{"formula": "Sr2Au3Ag4", "sg": "Fmmm", "xc": "MACE-MPA-0 (machine-learned potential)", "enthalpy of formation [eV per atom]": -0.4}
{"formula": "ordered Ta0.5Nb0.5N", "sg": "P-3m1", "xc": "MACE-MPA-0 (machine-learned potential)", "lowest optical-branch frequency at the BZ center (negative for an imaginary mode) [cm⁻¹]": 61.36}
{"formula": "Sn7S2Se2Te3", "sg": "C2/m", "case": "-3% uniaxial strain along [100]", "xc": "PBEsol", "energy difference ΔE with respect to the unstrained lattice [meV/atom]": 8.142, "applied uniaxial stress (σ > 0 for tension) [GPa]": -3.253}
{"formula": "Ag2O3", "sg": "Fdd2", "case": "+2% biaxial strain in the (100) plane", "xc": "GW (G₀W₀@HSE06)", "calculated energy band gap [eV]": 1.8}